bare GaN(10-10), surface N atom (bonded to 3 Ga, and to W of the adsorbate; 0.2 Å above the adsorbate-free surface's top heavy atom) beside the adsorbed product of the step WF6 → WF5* + F*, coverage 1.01 per nm²
functional: r2SCAN on r2SCAN+rVV10 geometries
remark: the product may have lower forms
Bader charge of N (ground state): -1.50 e
Bader charge of N (with the core hole, counting its charge): -1.28 e

c-boron nitride, vacancy–Si complex ($\mathrm{V_{B}}$–$\mathrm{Si_{B}}$), charge -2, atom: N with 2 B at 1.46 Å and 1 Si at 1.61 Å, 1.6 Å from the defect
functional: r2SCAN
Bader charge of N (ground state): -2.24 e
change in the Bader charge of N (from the perfect crystal): -0.05 e

TiN(001)/a-Al$_2$O$_3$/TiN(001) MIM structure, N atom (bonded to 6 Ti at 2.10 to 2.12 Å; 3.0 Å from the defect's centre; 2.1 Å into the electrode from the electrode's other outer plane) at O on N's site (4.2 Å into the electrode from the electrode's outer plane) in a stack
functional: r2SCAN
remark: one small model of the interface; the stack has a lower, rebuilt form
Bader charge of N (ground state): -1.85 e

TiN(001)/a-HfO$_2$/a-SiO$_2$/TiN(001) with 1.7 nm⁻² of excess O, N atom (bonded to 1 H at 1.02 Å and 5 Ti at 2.13 to 2.29 Å; bonded to the added H; in the electrode's outer plane against the amorphous HfO2) at interstitial H (1.0 Å outside the electrode's outer plane against the amorphous HfO2) in a stack
functional: r2SCAN
remark: one small model of the interface; the stack has a lower, rebuilt form
Bader charge of N (ground state): -1.69 e

clean TiN(100) slab, N atom (in C3H8N; bonded to 2 C, and to Ti of the surface) of the adsorbed product of the step Zr(NEtMe)4 → Zr(NEtMe)3* + NEtMe*, surface concentration Γ = 0.86 nm⁻²
functional: r2SCAN on r2SCAN+rVV10 geometries
remark: the product may have lower forms; the hole is probably overscreened in this small cell
Bader charge of N (with the core hole, counting its charge): -1.19 e
adsorbate's gain of Bader electrons with the core hole (which overstates the charge transfer): 0.61

hydroxylated m-HfO$_2$($\bar{1}$11) with terminal and bridging OH coverages of 2.3 and 2.3 nm⁻², N atom (in C10H24N3W; bonded to 2 C and W, and to Hf of the surface) of the adsorbed product of the step O-H* + W(NtBu)2(NMe2)2 → O-W(NtBu)2(NMe2)* + HNMe2, surface concentration Γ = 0.76 nm⁻²
functional: r2SCAN on r2SCAN+rVV10 geometries
remark: the product may have lower forms
Bader charge of N (ground state): -1.28 e
Bader charge of N (with the core hole, counting its charge): -1.20 e
adsorbate's gain of Bader electrons with the core hole (which overstates the charge transfer): 0.23

distorted form of the adsorbate-free c-TaN(100) surface, surface N atom (bonded to 5 Ta, and to Mo of the adsorbate; 0.6 Å below the adsorbate-free surface's top heavy atom) beside the adsorbed product of the step MoO2Cl2 → MoO2Cl* + Cl*, surface concentration Γ = 0.65 nm⁻²
functional: r2SCAN on r2SCAN+rVV10 geometries
remark: the thin slab distorts; the surface is metastable, as it has a lower form; the program warned about the relaxation's electronic state; the product may have lower forms
Bader charge of N (ground state): -1.73 e
Bader charge of N (with the core hole, counting its charge): -1.45 e

bare Si(100), with buckled dimers (p(2×2)), N atom (bonded to 2 C and Hf; one of 2 alike) of intact adsorbed Hf(NEtMe)4, coverage 0.42 per nm²
functional: r2SCAN on r2SCAN+rVV10 geometries
Bader charge of N (ground state): -1.26 e
Bader charge of N (with the core hole, counting its charge): -1.19 e
adsorbate's gain of Bader electrons with the core hole (which overstates the charge transfer): 0.30

ordered Hf$_{0.5}$Zr$_{0.5}$O$_2$ [Pc, monoclinic], Y–N complex ($\mathrm{Y_{Hf}}$–$\mathrm{N_{O}}$), polar orthorhombic phase, Hf and Zr in alternate (001) planes, charge 0, on the O site with 2 Zr at 2.04 to 2.16 Å and 1 Hf at 2.13 Å, atom: N with 1 O at 1.54 Å, 2 Zr at 2.14 to 2.15 Å, 1 Y at 2.40 Å and 1 Hf at 2.84 Å, part of the defect
functional: r2SCAN
Bader charge of N (ground state): -0.99 e

a-Al$_2$O$_3$ with OH coverage of 7.2 nm⁻², N atom (in C16H41N4Ta; bonded to C and Ta) of reacted Ta(NtBu)(NEt2)3 (turned into C16H41N4Ta (with H2 from the slab, on O)), surface concentration Γ = 0.45 nm⁻²
functional: r2SCAN on r2SCAN+rVV10 geometries
remark: one small patch, and a learned potential made the glass; the surface is metastable, as it has a lower form; other products may be lower
Bader charge of N (ground state): -1.25 e
Bader charge of N (with the core hole, counting its charge): -1.14 e
adsorbate's gain of Bader electrons with the core hole (which overstates the charge transfer): 0.16

bare anatase TiO2(101), N atom (bonded to 2 C and Si) of intact adsorbed SiH(NMe2)3, coverage 0.86 per nm²
functional: r2SCAN on r2SCAN+rVV10 geometries
remark: at best metastable, as a reacted form is lower
Bader charge of N (ground state): -1.59 e
Bader charge of N (with the core hole, counting its charge): -1.34 e
adsorbate's gain of Bader electrons with the core hole (which overstates the charge transfer): 0.12